Computed values

InGa₇AsP₇ (Pm, monoclinic), middle pair
functional: GW (G0W0 from r²SCAN)
calculated width of the largest electronic gap close to EF: 2.040 eV
calculated E_gap (HOMO-LUMO): 2.040 eV

Hg₃Zn₅S₆Se₂ (P3m1, trigonal), Vac_{Se}⁰ center (site 1 of 2), 48-atom cell
functional: r²SCAN
mean radial shift ⟨Δr⟩ of the defect's first neighbours (negative if inward): -0.418 Å
largest displacement of a host atom: 0.659 Å

HgZn4S3Te2 (Cm), (010) surface, 8.1 Å film
functional: PBEsol
surface energy: 0.30 J m⁻²

TaAlSi (tantalum aluminum silicide) (P3₂12, trigonal)
functional: PET-OMAD-S (machine-learned potential)
average volume per atom: 15.2 Å³ per atom

CSiO4 (P21), Ga substituting for C, 1 in 4
functional: LDA
cell spin magnetic moment: 1 Bohr magnetons
largest on-site spin moment: 0.287 Bohr magnetons

Mg3ScRu2Ir2Zn4 (Cm)
functional: PET-OMat-S (machine-learned potential)
average volume per atom: 15.4 Å³ per atom

MgMnF4 (C2/c), (001) surface, 5.5 Å film
functional: HSE06
average nearest-neighbor distance ⟨dNN⟩: 1.987 Å
height difference between the highest and lowest nuclei in the film: 4.854 Å
minimum nearest-neighbour distance: 1.910 Å

CdHgS₂ (cadmium mercury sulfide) (R3̄m, rhombohedral), Au_{Hg} center, 1 in 7
functional: M05
remark: doubtful
cell spin magnetic moment: 0.250 Bohr magnetons
largest on-site spin moment: 0.028 Bohr magnetons

Sr₂LaFeO₆ (strontium lanthanum iron oxide) (Fm3̄m, cubic)
functional: PBEsol+SOC
remark: not the ground state
magnetization M: 0.30 μB/atom

GaAlS₂Se (0 1 0) (Cm, monoclinic), 7.5 Å film
functional: HISS
calculated Eg^dir: 3.437 eV

Bi₂Se₃O₁₀ (C2/c, monoclinic), Sb_{Se} center (3-fold site), 1 in 6
functional: r²SCAN+D3(BJ)-ATM
cell spin magnetic moment: 1 Bohr magnetons
largest on-site spin moment: 0.154 Bohr magnetons

Cu2Mn2Ga2Se5S (P1)
functional: PBEsol
remark: not the ground state
formation energy: -0.41 eV/atom

ScGeNbO₆ (P4₂nm, tetragonal), Ge_{Nb}⁰ center, 36-atom cell
functional: PBEsol
calculated width of the largest electronic gap close to EF: 2.059 eV
calculated E_gap (HOMO-LUMO): 0.000 eV

intermetallic BaSrPdAg (1 1 0) (F4̄3m, cubic), 8.1 Å film
functional: r²SCAN
DOS near EF (about ±0.2 eV): 0.630 states/eV per atom

intermetallic Ca₃Mg₂In₃ (0 1 0) (Immm, orthorhombic), 4.9 Å film
functional: LDA
remark: doubtful
DOS near EF (about ±0.2 eV): 0.368 states/eV per atom

Ba₂HgAsBi (1 0 0) (Cmc2₁, orthorhombic), 9.6 Å film
functional: HSE06
IP: 3.51 eV